Calculated properties

AgAuBi4Cs6K4 (C2/m, No. 12) was studied in PBEsol0 (remark: doubtful: it includes the strain energy of another functional's geometry), where its excess enthalpy over a mechanical mixture of R-3m Cs3K2AuBi2 and R-3m Cs3K2AgBi2 equals -0.221 meV atom⁻¹.